Calculations on BInNP (space group No. 156) with PBE (remark: without LO-TO splitting) yield a highest-frequency Γ mode without LO–TO splitting of 903 cm⁻¹.
With PBEsol, we obtain for O5RuW (space group No. 107) (+0.75% shear strain between [100] and [001]) a total magnetic moment per atom of 0.1 Bohr magnetons per atom.
Calculations on α-CsI3Pb (at 4 GPa) with GW (G0W0 from PBE) yield a theoretical band gap of 1.5 eV.
Calculations on Cd2SeTe (space group P3m1) with LDA yield a volume per atom of 30 Å³ per atom.
Calculations on Fe3Li4O16Ti5 (space group No. 8) with PBE+U yield an enthalpy of formation of -2.8 eV per atom.
With PBE, we obtain for Lu3Fe4Sn4 (space group Immm) a largest on-site spin moment of 2.290 Bohr magnetons.
Calculations on ordered Sn0.5Ge0.125Si0.375 (space group No. 25) with LDA yield an enthalpy of formation of 0.1 eV per atom.
Calculations on tetragonal PbTiO3 (space group P4mm) with HSEsol yield a theoretical band gap of 3.1 eV.